Computed values

diamond cubic Si (Fd-3m), Al on Si's site next to Al on Si's site, charge -1, spin 1/2, about D3d symmetry, nucleus: Si with 3 Si at 2.34 to 2.35 Å and 1 Al at 2.40 Å, 2.4 Å from the atom with the most spin, mean of 6 alike | PBEsol on HSE06 geometries | net spin on the atom (in its Voronoi cell): 0.028 electrons